DFT results

## B2 ZrRu in Pm-3m, no. 221
DFT (PBEsol) results
resistivity at 300 K: 6.4 μΩ cm

## Ta1 W7 in Im-3m, no. 229
DFT (r2SCAN) results
resistivity at 300 K: 4.5 μΩ cm

## In in I4/mmm, +1.2% uniaxial strain along [100]
DFT (PBEsol) results
resistivity at 300 K: 7.8 μΩ cm
measured: unstrained In (face-centered tetragonal, I4/mmm): resistivity 8.4 μΩ cm (273 K)

## anti-NiAs-type NbN, +2.4% (0001) biaxial strain
DFT (r2SCAN) results
resistivity at 300 K: 19.1 μΩ cm
measured: unstrained NbN (phase not stated): resistivity 78 μΩ cm